Simulation summary

According to GGA-PBEsol, an adsorbed niobium cluster of 6 atoms on clean TiC(100) (unreacted with the surface) (remark: the same calculation in r2SCAN+rVV10 missed its lab check) has an energy of the heaped or upright form less the flat-lying form of 1.06 eV.
At the r2SCAN+rVV10 level, an adsorbed rhenium cluster of 4 atoms on the clean Ta-terminated θ-TaN(0001) surface (unreacted with the surface) (remark: this method missed its lab check; the slab's magnetism may be an artefact) shows an energy of the heaped or upright form less the flat-lying form of 2.37 eV.
According to rev-vdW-DF2, Mg_6 on unpassivated Ge(100) p(2×2) (buckled-dimer reconstruction) (unreacted with the surface) (remark: the same calculation in r2SCAN+rVV10 missed its lab check; an atom lies within the surface; may include a change of the surface itself; a larger cell may hold a lower, longer shape; rests on an intact structure that is metastable against reacting with the surface; the flat form isn't level) has an energy of the heaped or upright form less the flat-lying form of 0.58 eV.
According to r2SCAN+rVV10, an adsorbed tungsten cluster of 3 atoms on clean IrO2(110) (unreacted with the surface) (remark: this method missed its lab check; may include a change of the surface itself; rests on an intact structure that is metastable against reacting with the surface; the thin slab distorts) has an energy of the heaped or upright form less the flat-lying form of 1.33 eV.